First-principles data

formula, symmetry, theory, remark, result
rhombohedral La4AuAg2Ga, "R-3m, #166", SevenNet-l3i5 (machine-learned potential), without LO-TO splitting, maximum zone-center phonon frequency (no LO-TO splitting) 94 cm-1
monoclinic Pb2CdSn3S6, "C2/m, #12", DFT (LDA), doubtful: the gap is so narrow that the bands may be inverted, effective mass of electrons 0.15 m_e